Computed values

At the HSE06 on r²SCAN geometries level, an O atom (bonded to 2 Ga and 1 Zn; 3.72 Å from the defect) at an O vacancy holding two H (charge +2; as one H on metal and a hydroxyl; the missing O was bonded to 2 In, 1 Ga and 1 Zn; nearest metals Ga at 1.9 Å, Zn at 2.1 Å, In at 2.3 Å, In at 2.5 Å and Zn at 3.3 Å) in amorphous phase of InGaZnO4 (3 K/ps quench) (remark: such values missed their lab check; a learned potential made the glass; the sign means little, as η is near 1) shows an electric quadrupole coupling constant C_Q of the O-17 nucleus of 3.34 MHz.